DFT results

Formula  System  Theory  Remark  Result
gaseous V(NtBu)I3  name: (tert-butylimido)triiodovanadium  PBE0-D3(BJ)//ωB97X-D3(BJ)  not checked against measurements; the double hybrid and the other functionals disagree; probably a little low, as the bonds to iodine come out too short  vertical electron affinity 2.61 eV; anion vertical detachment energy 3.34 eV
gaseous MoCl5(SMe)  name: pentachloro(methanethiolato)molybdenum  B2GP-PLYP-D3(BJ)//ωB97X-D3(BJ)  not checked against measurements  vertical electron affinity 3.47 eV